## Fr2Rb6Te3Se (Fmm2)
r2SCAN results
average volume per atom: 52.7 Å^3/atom

## Nb2RuNi (P4/mmm)
HSE06 results
remark: without LO-TO splitting
highest phonon wavenumber at q = 0 (without LO–TO splitting): 258 1/cm

## La4O4TeS (Cmmm), under biaxial strain of -0.8% in the (100) plane
PBEsol results
average volume per atom: 20.2 Å^3/atom

## CdAlBiSe (R3m)
LDA results
calculated Eg: 0.00 eV

## Li4Sr3SnSiN6 (Cm)
r2SCAN results
electron effective mass: 0.35 m_0

## CdMg3Se4 (R-3m)
PET-OMAD-S (machine-learned potential) results
average volume per atom: 20.8 Å^3/atom

## PtCuSbS2 (Cmc2_1)
PBEsol results
Debye temperature from elastic wave velocities: 288.2 K

## rutile iridium(IV) oxide, under biaxial strain of -2.4% in the (110) plane
optB88-vdW results
DOS within ~0.2 eV of EF: 0.470 states/eV per atom

## CuAl7 (Fmmm), on the lattice of AgAl7
r²SCAN+SOC results
DOS within ~0.2 eV of EF: 0.335 states/eV per atom

## Sc2N (P6_3mc), under biaxial strain of +3.6% in the (11-20) plane
LDA results
average volume per atom: 16.1 Å^3/atom

## MgMo2Au3 (P4/mmm)
r2SCAN results
DOS within ~0.2 eV of EF: 0.623 states/eV per atom
Drude plasma energy ħω_p averaged over directions: 5.920 eV
free-carrier plasma energy in the ab plane: 6.834 eV
c-axis Drude plasma frequency: 3.427 eV
⟨ρλ⟩ (orientational average): 8.918 10⁻¹⁶ Ω m²
product of resistivity and electron mean free path in the ab plane: 6.710 10⁻¹⁶ Ω m²

## Ca2SnO4 (dicalcium stannate) (I4/mmm)
PBEsol+U results
calculated smallest valence-to-conduction band gap at the same k-point: 3.334 eV
experiment: Ca2SnO4 (Pbam): band gap 5.05 eV